We ran MS-B86bl on CuNiSn (space group P4/nmm) and found that its density of states N(E) averaged over approximately EF ± 0.2 eV is 0.569 states/eV per atom. When Ta2WTiC4 (space group Cmmm) is calculated with optB88-vdW, the density of states N(E) averaged over approximately EF ± 0.2 eV is 0.326 states/eV per atom. When SrSi₂ (space group R-3m) is calculated with DFT (PBEsol), the density of states N(E) averaged over approximately EF ± 0.2 eV is 0.192 states/eV per atom, the arithmetic mean of the Voigt and Reuss shear moduli is 38.20 GPa, the VRH-averaged elastic modulus E is 94.85 GPa, the isotropically averaged Drude plasma energy is 2.889 eV, the ab-plane unscreened plasma frequency is 3.111 eV and the product of resistivity and electron mean free path, averaged over directions is 37.79 10⁻¹⁶ Ω m². When Eu₂Au₄ZnGaIn₂ (space group C222) is calculated with HISS, the density of states N(E) averaged over approximately EF ± 0.2 eV is 0.403 states/eV per atom, the spin polarization near the Fermi level is 0.08 % and the maximum site-projected spin moment is 7.000 μ_B. When Pd₄AuIn (space group C2/m) (at 12 GPa) is calculated with DFT (PBEsol), the density of states N(E) averaged over approximately EF ± 0.2 eV is 0.454 states/eV per atom. When ScAu5 (space group F-43m) is calculated with DFT-LDA, the density of states N(E) averaged over approximately EF ± 0.2 eV is 0.529 states/eV per atom. We ran DFT (PBEsol) on Ti₃S₃Se₂Te (space group R3) (at 1 GPa) and found that its density of states N(E) averaged over approximately EF ± 0.2 eV is 0.330 states/eV per atom. We ran DFT-LDA on PdPtAuCu₂ (space group Cm) (at 10 GPa) and found that its density of states N(E) averaged over approximately EF ± 0.2 eV is 0.442 states/eV per atom. When Ag₂SnSTe₂ (space group P3m1) is calculated with HSE06 hybrid DFT, the density of states N(E) averaged over approximately EF ± 0.2 eV is 0.475 states/eV per atom. We ran N12 on TiTa₂Ru (space group F-43m) (at 9 GPa) and found that its density of states N(E) averaged over approximately EF ± 0.2 eV is 1.005 states/eV per atom and its ⟨vF⟩ is 4.524 10⁵ m/s. When WMnAl (space group I4mm) (on the lattice of CrMnAl) is calculated with TM, the density of states N(E) averaged over approximately EF ± 0.2 eV is 0.416 states/eV per atom and the ⟨vF⟩ is 3.710 10⁵ m/s. When VWCN (space group P3m1) is calculated with r²SCAN+SOC, the density of states N(E) averaged over approximately EF ± 0.2 eV is 0.178 states/eV per atom and the ⟨vF⟩ is 2.686 10⁵ m/s. We ran M11-L on LaTaNbAu2 (space group I-4m2) and found that its density of states N(E) averaged over approximately EF ± 0.2 eV is 1.183 states/eV per atom. When TaPd (space group P4/nmm) (-0.8% uniaxial strain along [100]) is calculated with r2SCAN meta-GGA, the density of states N(E) averaged over approximately EF ± 0.2 eV is 0.506 states/eV per atom, the ⟨vF⟩ is 4.770 10⁵ m/s, the total energy per atom referenced to zero strain is 0.351 meV atom⁻¹ and the axial stress under uniaxial loading (tensile positive) is -0.847 GPa. We ran r2SCAN meta-GGA on InGe₂ (space group C2/m) and found that its density of states N(E) averaged over approximately EF ± 0.2 eV is 0.447 states/eV per atom and its ⟨vF⟩ is 11.55 10⁵ m/s. We ran WC on Mo3Pt (space group Pm-3n) (on the lattice of Nb3Pt) (remark: doubtful: the average over energy may be far from the value at the Fermi level itself, and can even change the other way) and found that its density of states N(E) averaged over approximately EF ± 0.2 eV is 1.251 states/eV per atom. We ran rSCAN on NiB (space group Cmcm) (+2.25% shear strain between [100] and [010]) and found that its density of states N(E) averaged over approximately EF ± 0.2 eV is 0.273 states/eV per atom and its ⟨vF⟩ is 4.806 10⁵ m/s. When Hf₃Zr (space group Pmm2) is calculated with HSE06 hybrid DFT, the density of states N(E) averaged over approximately EF ± 0.2 eV is 0.491 states/eV per atom and the ⟨vF⟩ is 5.438 10⁵ m/s. When ScHfN (space group P-6m2) is calculated with DFT-LDA, the density of states N(E) averaged over approximately EF ± 0.2 eV is 0.367 states/eV per atom. When CaGa₃ (space group Pm-3m) is calculated with DFT (PBEsol), the density of states N(E) averaged over approximately EF ± 0.2 eV is 0.398 states/eV per atom, the ⟨vF⟩ is 9.704 10⁵ m/s, the arithmetic mean of the Voigt and Reuss shear moduli is 38.15 GPa, the VRH-averaged elastic modulus E is 91.69 GPa, the elastic stiffness coefficient c11 is 95.16 GPa and the elastic stiffness coefficient c12 is 29.26 GPa. When PbCrF6 (space group R-3m) is calculated with SOGGA11 (remark: doubtful: it relaxed to a cell whose proportions differ from the given one's by over 8%), the density of states N(E) averaged over approximately EF ± 0.2 eV is 0.979 states/eV per atom, the spin polarization near the Fermi level is 100 % and the maximum site-projected spin moment is 1.947 μ_B. When LaAuInGe2 (space group I-4m2) is calculated with DFT (PBEsol), the density of states N(E) averaged over approximately EF ± 0.2 eV is 0.348 states/eV per atom, the arithmetic mean of the Voigt and Reuss shear moduli is 17.15 GPa, the VRH-averaged elastic modulus E is 48.18 GPa, the elastic stiffness coefficient c11 is 126.1 GPa, the elastic stiffness coefficient c12 is 61.48 GPa and the elastic stiffness coefficient c13 is 65.09 GPa. We ran optB88-vdW on Nb₅In₃ (space group Cmmm) and found that its density of states N(E) averaged over approximately EF ± 0.2 eV is 0.648 states/eV per atom. We ran BLYP on Li₂AgAl (space group F-43m) and found that its density of states N(E) averaged over approximately EF ± 0.2 eV is 0.344 states/eV per atom, its ⟨vF⟩ is 9.576 10⁵ m/s, its isotropically averaged Drude plasma energy is 7.261 eV and its product of resistivity and electron mean free path, averaged over directions is 9.324 10⁻¹⁶ Ω m².